DFT results

With TASK, we obtain for substitutional Al on a threefold-coordinated Si site with three C neighbors near the 4H-SiC/SiO2 interface (polar faces) (0.8 Å into the 4H-SiC from interface 1, the Si face, (0001), of 4H-SiC against SiO2) (remark: one site in one model; one charge is only metastable; the same calculation in HSE06 missed its lab check) a 0/-1 CTL referenced to the 4H-SiC VBM of 3.50 eV.

With HISS, we obtain for a near-interface O vacancy plus N at the 4H-SiC(0001)/Al2O3 interface (0.8 Å into the amorphous Al2O3 from interface 1, the Si face, (0001), of 4H-SiC against Al2O3) (remark: one site in one model; includes a wider rearrangement of the stack; the same calculation in HSE06 missed its lab check) a 0/-1 CTL referenced to the 4H-SiC VBM of 1.25 eV.